First-principles data

crystal & space group & functional & remark & net magnetic moment [μB per atom] \\
\hline
LiNi3O4 & C2/m & r2SCAN+U & - & 0.12 \\
NaVWO₆ & #143 & r²SCAN & - & 0.00 \\
HgPtF₆ & #166 & r²SCAN & - & 0.00 \\
Li₂MgTiO₄ & #39 & r²SCAN & - & 0.00 \\
WRe3N4Cl8 & C2 & r2SCAN+U+rVV10 & the magnetic order is undecided & 0.06 \\
Be₆Nb₂VN₉ & #8 & r²SCAN & - & 0.00 \\
Rb₂KCrO₄ & #2 & r2SCAN+U & the magnetic order is undecided & 0.12 \\
Mn2PtGa & P4/mmm & r²SCAN & - & 0.00 \\
TaMoC & #157 & r²SCAN & - & 0.00 \\
ScAl₂ & #141 & r²SCAN & - & 0.00 \\
SrNd2Te4 & I-42d & PBE & 4f moments left out & 0.00 \\
Al₃VO₆ & #155 & r2SCAN+U & - & 0.00 \\
BeMnO2 & Pna21 & r2SCAN+U & - & 0.00 \\
Mg₃PoS₂ & #36 & r²SCAN & - & 0.00 \\
Li₄Ni₃F₁₂ & #2 & r2SCAN+U & - & 0.00 \\
UNpSe₅ & #105 & r²SCAN & - & 0.82 \\